DFT results

C on O's site next to a vacancy of O in beta-Ga2O3 (C2/m) (on the O site with 3 Ga neighbours at a mean 1.91 Å and the O site with 4 Ga neighbours at a mean 2.01 Å, net spin 1 μB at charge +1 and 0 μB at charge 0, in a metastable form at charge +1) was studied in HSE06 (remark: one charge is never the lowest (negative U); the host also self-traps holes; such energies were too low in their lab check), where its vertical optical emission energy, defect to valence band, charge 0 before capture equals 1.19 eV and its vertical excitation energy from the VBM to the defect level, initial charge state +1 equals 3.69 eV.